Computed values

When orthorhombic Ca2CdTe2S (Immm) (in the unit cell of Ca2MgTe2S) is calculated with HSE06, the calculated band gap is 1.50 eV.

When Ta2Nb2Co4SiGe3 (I-42m) is calculated with PET-OMat-S (machine-learned potential), the formation energy is -0.51 eV per atom.

When Ta2O5 (Pmmn) (-3% uniaxial strain along [010]) is calculated with r²SCAN, the lattice constant a is 3.887 Å, the lattice constant b is 12.61 Å, the lattice constant c is 3.906 Å, the density is 7.662 g/cm³, the mean distance to the nearest neighbour is 1.883 Å and the shortest distance from O to its first shell of neighbours is 1.827 Å. In experiments on unstrained Ta2O5 (phase not stated), the density is 7.8 g/cm³.

We ran PET-OMat-S (machine-learned potential) on orthorhombic Zr5Al (Cmmm) and found that its formation energy is -0.17 eV per atom.